First-principles data

the reaction Ru(CH3C(CH)CHC(CH2)CH3)(dmpd)* → Ru(dmpd)* + CH3C(CH)CHC(CH2)CH3* on Ru(10-15), dmpd: 2,4-dimethylpentadienyl / optB88-vdW//rev-vdW-DF2 (remark: this method puts whole depositions too far uphill) / reaction energy with each species adsorbed separately -0.40 eV
amorphous SiO2 with 4.1 OH per nm², C atom (in C6H16HfN2; bonded to 2 H, N and C; one of 2 alike) of the adsorbed product of the step O-H* + O-Hf(NEtMe)3* → (O)2Hf(NEtMe)2* + HNEtMe (earlier: Hf(NEtMe)4 binds at O-H and loses NEtMe as HNEtMe), coverage 0.69 per nm² / HSE06 ΔSCF on r2SCAN+rVV10 geometries (remark: not checked against measurements; one small patch, and a learned potential made the glass; the surface is metastable, as it has a lower form; the product may have lower forms) / C 1s BE shift from C with 2 H, N and C as bonded neighbors in TEMAH vapor 0.20 eV
WO2I2 adsorbed on the W(110) surface / rev-vdW-DF2 (remark: some starts fell apart, so it may be short-lived) / shortest tungsten-tungsten bond from adsorbate to surface 2.65 Å / closest I(ads)–W(surf) contact 2.86 Å / closest O(ads)–W(surf) contact 1.98 Å / maximum W-I bond length within the adsorbate 3.18 Å / maximum W-O bond length within the adsorbate 1.88 Å
Ni1 P1 W1 [P-62m, hexagonal], r²SCAN geometry / HSE06 + Boltzmann transport with a constant relaxation time (remark: the same calculation in r2SCAN missed its lab check on Hall coefficients for a constant mean free path) / ordinary RH at 295 K (H ∥ a, low-field limit, negative if electron-like) -9.39 ×10⁻¹⁰ m³/C / ordinary weak-field Hall coefficient at 295 K with the field along the c axis (negative for electron-like carriers) -9.85 ×10⁻¹⁰ m³/C / direction-averaged ordinary low-field Hall coefficient RH at 295 K (negative for electrons) -9.54 ×10⁻¹⁰ m³/C
the gas-phase dissociation BiOF⁻ → BiO⁻ + F / ωB97M-V//ωB97X-D3(BJ) (remark: not checked against measurements) / dissociation energy at 0 K 4.47 eV
an isolated pair of neutral B and Ni atoms, lowest electronic state found, head-on collision, by centre-of-mass energy / scalar-relativistic CCSD(T) (remark: not checked against measurements) / turning-point distance for a collision energy of 1 eV 1.245 Å / turning-point distance for a collision energy of 3 eV 1.183 Å / turning-point distance for a collision energy of 10 eV 1.046 Å / turning-point distance for a collision energy of 30 eV 0.874 Å / turning-point distance for a collision energy of 100 eV 0.678 Å / turning-point distance for a collision energy of 300 eV 0.501 Å
perovskite SrTiO3 with 4 Ba for Sr in 8 formula units, one quasi-random cell, (001) film clamped to the lattice of SrRuO3, space group P42mc, pseudocubic axes a ≤ b / r2SCAN+rVV10 (remark: not checked against measurements; for one orientation of the dopants; omits the quantum motion that keeps real SrTiO3 non-polar; includes local shifts around the defects) / average polar displacement of Ti along a 0.000 Å / polar displacement parallel to b averaged over titanium sites 0.000 Å / average Ti polar off-centering along c 0.138 Å
RhCl(PF3)(ads) → Rh(PF3)(ads) + Cl(ads) on RhAl(110) with mixed Al/Rh termination / RPBE//rev-vdW-DF2 (remark: this method puts whole depositions too far uphill) / reaction energy with each species adsorbed separately 0.12 eV